Calculated properties

With RPBE//rev-vdW-DF2, we obtain for the reaction Ru(PhEt)(chd)* → Ru(chd)* + PhEt* on Ru(0001) precovered with 5.0 H per nm² (1.59 nm² cell, PhEt: ethylbenzene, chd: 1,3-cyclohexadiene) (remark: the search may have missed a lower arrangement of the layer; the path may rise further; only an estimate, as no saddle converged; the reactant is unbound in this method, so this means little) a forward activation barrier from the adsorbed reactant of 1.39 eV. Calculations on the reaction Mo(CH2CHCH2)Cp(CO)2* → Mo(CH2CHCH2)(CO)2* + (Cp)* on Mo(321) with optB88-vdW//rev-vdW-DF2 (remark: the same calculation in rev-vdW-DF2 missed its lab check; the barrier may be far too high, as the path may not begin at the reactant's lowest pose) yield a forward activation barrier from the adsorbed reactant of 0.80 eV and an E_TS − E(gas-phase reactant) of -4.38 eV.